compound, space group, system, theory, remark, result
tetragonal VIr, -, "Au_V, on 1 of 16 sublattice sites", HSE, -, electronic density of states near the Fermi level (within about 0.4 eV) 0.712 states/eV per atom
Ni5Si, No. 189, "Mn_Ni (next to 9 Ni and 3 Si), on 1 of 30 sublattice sites", r²SCAN, -, electronic density of states near the Fermi level (within about 0.4 eV) 0.981 states/eV per atom; spin polarization near the Fermi level -43.18 %; largest atomic spin magnetic moment 3.459 μB
ScCu5, No. 191, -, LDA, -, electronic density of states near the Fermi level (within about 0.4 eV) 0.580 states/eV per atom
Sc3CoIn, No. 194, "Ni_Co, on 1 of 6 sublattice sites", r2SCAN+rVV10, -, electronic density of states near the Fermi level (within about 0.4 eV) 0.762 states/eV per atom
YbGd2In3, No. 164, -, mBEEF, 4f moments left out, electronic density of states near the Fermi level (within about 0.4 eV) 0.596 states/eV per atom; spin polarization near the Fermi level 5.50 %; largest atomic spin magnetic moment 7.012 μB
ordered Ge2.5Si1.5C3, No. 8, "As_Si (site 3 of 3), on 1 of 9 sublattice sites", HSE, -, electronic density of states near the Fermi level (within about 0.4 eV) 0.126 states/eV per atom
Y2AgSn, No. 123, "Pt_Ag, doped with 25% platinum", optB88-vdW, -, electronic density of states near the Fermi level (within about 0.4 eV) 0.731 states/eV per atom
VMo3Ga2C2, No. 156, "Va_C× (next to 6 Mo), 32-site supercell", r²SCAN, -, electronic density of states near the Fermi level (within about 0.4 eV) 0.527 states/eV per atom
Zr3CAs, No. 63, "Al_As, on 1 of 6 sublattice sites", HISS, -, electronic density of states near the Fermi level (within about 0.4 eV) 0.369 states/eV per atom
LaOs2Ga2C, No. 123, -, r2SCAN+SOC, -, electronic density of states near the Fermi level (within about 0.4 eV) 0.469 states/eV per atom
Ga2NAs, No. 6, -, BEEF-vdW, -, electronic density of states near the Fermi level (within about 0.4 eV) 0.096 states/eV per atom
AgRhF5, No. 15, "Va_Rh×, 28-site supercell", GGA-PBEsol, -, electronic density of states near the Fermi level (within about 0.4 eV) 0.697 states/eV per atom; spin polarization near the Fermi level -28.74 %; total spin magnetic moment of the cell 2.995 μB; largest atomic spin magnetic moment 0.572 μB
Pt2S3, No. 166, "Va_S× (site 2 of 3), 30-site supercell", HSE06+D3(BJ), -, electronic density of states near the Fermi level (within about 0.4 eV) 0.218 states/eV per atom
YScCu2Ga2, No. 164, "Al_Ga, on 1 of 12 sublattice sites", HSE03, -, electronic density of states near the Fermi level (within about 0.4 eV) 0.418 states/eV per atom
ordered W0.5Mo0.5Ge0.25Si1.75, No. 99, "Ge_Mo× (next to 10 Si), 48-site supercell", r²SCAN, -, electronic density of states near the Fermi level (within about 0.4 eV) 0.190 states/eV per atom
Ti6O7, No. 12, "N_O (site 3 of 4), on 1 of 14 sublattice sites", HSE, doubtful: the cell isn't fully relaxed, electronic density of states near the Fermi level (within about 0.4 eV) 0.240 states/eV per atom
Hf5Te4, I4/m, "Ru substituting for Hf (12-fold site), 1 in 15", r²SCAN, -, electronic density of states near the Fermi level (within about 0.4 eV) 0.580 states/eV per atom
Ba2Ru7O18, P-1, "Au substituting for Ru (site 4 of 4), 1 in 7", r2SCAN+D3(BJ)-ATM, doubtful, electronic density of states near the Fermi level (within about 0.4 eV) 0.309 states/eV per atom; largest atomic spin magnetic moment 1.420 μB
KScTe4, No. 125, -, GGA-PBEsol, -, electronic density of states near the Fermi level (within about 0.4 eV) 0.301 states/eV per atom; Voigt–Reuss–Hill shear modulus 17.84 GPa; aggregate Young's modulus Y (VRH) 45.12 GPa; C11 73.28 GPa; C12 45.40 GPa; C13 11.07 GPa
Sn4PtSe10, No. 164, "Va_Sn× (site 1 of 2), 45-site supercell", rVV10, -, electronic density of states near the Fermi level (within about 0.4 eV) 0.287 states/eV per atom
Hf3Pd4Ge2Si2, C2/m, -, SCAN+rVV10, -, electronic density of states near the Fermi level (within about 0.4 eV) 0.298 states/eV per atom
Ta, Im-3m, "Re substituting for Ta, 1 in 32", GGA-PBEsol, -, electronic density of states near the Fermi level (within about 0.4 eV) 1.210 states/eV per atom
Mg2ZnIn8, No. 123, "O_i×, 33-site supercell", r²SCAN, -, electronic density of states near the Fermi level (within about 0.4 eV) 0.379 states/eV per atom
B20 PtAl, -, -, AM05, -, electronic density of states near the Fermi level (within about 0.4 eV) 0.234 states/eV per atom